At the HSE06 on r2SCAN geometries level, an In atom (neighbours O at 2.06, 2.17, 2.17, 2.22 and 2.23 Å; H at 1.92 Å; nearest metal In at 2.97 Å; 1.92 Å from the defect) at interstitial H (charge -1; as H on metal; nearest metals In at 1.9 Å, In at 2.0 Å, In at 2.2 Å, In at 3.0 Å and Zn at 3.3 Å) in amorphous In-Zn oxide (In:Zn = 2:1) (remark: such values missed their lab check, which had only other elements; a learned potential made the glass; usually not the lowest form at this charge; includes a lasting rearrangement of the glass) shows an indium-115 quadrupolar coupling C_Q of -194 MHz and an electric field gradient asymmetry parameter of 0.32. At the r2SCAN with semicore states level, an In atom (bonded to 6 O at 2.05 to 2.45 Å) in amorphous indium gallium zinc oxide with an atomic ratio of In:Ga:Zn = 1:3:2 (defect-free, quenched sample 8) (remark: such values missed their lab check, which had only other elements; a learned potential made the glass) shows an indium-115 quadrupolar coupling C_Q of 269 MHz.